Simulation summary

At the PET-MAD-S 1.6 (machine-learned potential) level, Ba3SrAu4Sn4 in C2/m (remark: doubtful: the cell and its end members may not have kept one structure) shows a formation energy referenced to the P63/mmc phases of BaAuSn and SrAuSn of 3.373 meV/atom.
At the r2SCAN+SOC level, the (100) surface of AuTlS2 in P4/mbm (3.7 Å thick layer) shows a conduction band minimum below the vacuum level of 4.64 eV.
At the r²SCAN level, Ga3Al4P4As3 in R3m shows a unit-cell parameter a of 3.927 Å and a unit-cell parameter c of 67.40 Å.
According to HSE, Cr3N2 in R-3c (remark: doubtful: it includes the strain energy of another functional's geometry) has an E_form of 0.30 eV/atom.
According to r²SCAN, a neutral interstitial Xe atom (Xe_{i}) in SrPdGe3 in I4mm (25-atom supercell, elemental reference states) has an energy of formation of 7.68 eV.
According to PET-OMat-S (machine-learned potential), the (11-20) surface of CaLa2P in R-3m (6.0 Å thick layer) has a surface energy γ of 0.65 J/m2.
According to HSE, the (0001) surface of Pt2AgTe3 in P-3m1 (15.5 Å thick layer) (remark: doubtful: it includes the strain energy of another functional's geometry) has a surface energy γ of 0.10 J/m2.
At the GGA-PBEsol level, the (110) surface of LiTlSe2 in I-42d (8.4 Å thick layer) shows an ionization potential of 5.91 eV.
According to SCAN, a Te dopant on a S site (Te_{S}) in MgSO4 in I-4 (substituted fraction x = 1/4) has an energy at which optical absorption first reaches 10 per micrometre of 5.122 eV, a R(589 nm) of 3.816 %, a refractive index at a wavelength of 589 nm of 1.486, an extinction coefficient κ (λ = 589 nm) of 0.000, a refractive index at a wavelength of 193 nm of 1.506 and an extinction coefficient κ (λ = 193 nm) of 0.028.
At the MS1 level, C substituting for P in CuPS in Pnma (1 in 8) (remark: doubtful: it includes the strain energy of another functional's geometry) shows a substitutional energy of 2.38 eV.
According to GGA-PBEsol, UGeO4 in I41/a has a highest spin moment of any atom of 1.948 μB.
According to GGA-PBEsol, the (10-10) surface of Ba2SrS3 in P-3m1 (15.2 Å thick layer) has a conduction band minimum below the vacuum level of 2.30 eV.
According to r²SCAN, neutral antisite Au on the Al sublattice (Au_{Al}) (5-fold site) in La2Pd4AuAl3 in P-4m2 (40-atom supercell, elemental reference states) has an energy of formation of 0.18 eV.
According to HSE, the (100) surface of Rb2CrCl4 in I4/mmm (12.4 Å film) (remark: doubtful) has a conduction band minimum below the vacuum level of 2.91 eV.
At the vdW-DF3-opt1 level, In6Ga2Bi in C2/m (remark: doubtful) shows a DOS near EF (about ±0.2 eV) of 0.430 states/eV per atom.
According to r²SCAN, the (100) surface of Ti6CN2O3 in C2/m (6.4 Å thick layer) has an average nearest-neighbor distance of 2.059 Å, a film thickness (nucleus to nucleus) of 4.508 Å and a shortest interatomic distance d_min of 2.007 Å.
At the HSE level, Ti3Nb2C4 in C2/m shows a DOS near EF (about ±0.2 eV) of 0.264 states/eV per atom.
At the HSE level, the (110) surface of Ca5Zn4Ge in P4/mmm (5.1 Å thick layer) shows a DOS near EF (about ±0.2 eV) of 0.447 states/eV per atom.
At the PET-OMat-S (machine-learned potential) level, CdHgIn8Sb8Se2 in Cm shows a Debye temperature from elastic constants of 174.8 K.
According to HSE, the (100) surface of Na2AgPO4 in I-42m (4.8 Å thick layer) has a conduction band minimum below the vacuum level of 1.89 eV.
At the r²SCAN level, a Ga dopant on a Hf site (Ga_{Hf}) in HfSi2 in C2/c (substituted fraction x = 1/10) shows a unit-cell parameter a of 3.658 Å, a length of lattice vector b of 14.78 Å, a unit-cell parameter c of 3.634 Å, an average distance from the dopant site to its 10 nearest neighbors of 2.798 Å and a volume change per atom of 1.174 %.
According to r2SCAN+D3(BJ), Ta substituting for Zr (next to 6 S) in Zr3S3Se2Te in P3m1 (1 in 12) has a substitutional energy of 2.55 eV.
At the r²SCAN level, the (110) surface of In2Te in C2/m (8.2 Å thick layer) shows an ionization potential of 4.53 eV.
According to GGA-PBEsol, the (0001) surface of MnPt2Ni9 in P-3m1 (6.2 Å thick layer) has a magnetic moment of 0.87 μB/atom.
At the r2SCAN+D3(BJ) level, a sheet of ZrVS2Se2 in P2/m (1 layer) shows an E_form of -1.18 eV/atom.
According to r²SCAN, the (100) surface of CaAg2SnS4 in I-42m (15.3 Å thick layer) has a conduction band minimum below the vacuum level of 4.19 eV.
At the r²SCAN level, the (110) surface of Ti4WCo3 in P4/mmm (6.4 Å thick layer) shows an average nearest-neighbor distance of 2.500 Å, a film thickness (nucleus to nucleus) of 4.439 Å and a shortest interatomic distance d_min of 2.368 Å.
According to r2SCAN+D4, Sr2CdPAs in Cmc21 has an E_form of -1.12 eV/atom.
According to GGA-PBEsol, Ti5Ru7 in P-3m1 has a V/N of 15.0 A^3/atom.
According to GGA-PBEsol, the (10-10) surface of YRhIn in P-62m (19.2 Å thick layer) has a surface energy γ of 1.39 J/m2.
According to GGA-PBEsol, NiRhCo8Pt in Cm has a magnetic moment of 1.39 μB/atom.
At the r2SCAN+D4 level, the (11-20) surface of In3GaAs4 in P3m1 (6.3 Å thick layer) shows a surface energy γ of 0.63 J/m2.